## Ga6Ca5O14 (space group Cmc2_1, orthorhombic)
r2SCAN results
mass density: 4.13 g/cm^3
ΔE vs. competing phases: 2 meV/atom
cohesive energy: 5.28 eV atom⁻¹

## FeMn2B2(101) (space group Cmmm, orthorhombic)
r2SCAN results
vacuum work function: 4.7 eV

## Sr2SnO8H8(100) (space group P2_1/c, monoclinic)
r2SCAN+rVV10 results
IP: 5.7 eV

## W2CoB2 (space group Immm)
the RPA on the bulk modulus (on r2SCAN's orbitals) results
bulk modulus K calculated within the RPA: 344 GPa